Within PET-OMAD-S (machine-learned potential), Ta2O5 [Cmmm] (+1% uniaxial strain along [010]) is found to have a lowest optical phonon at the zone centre (negative if imaginary) of 30.38 cm⁻¹.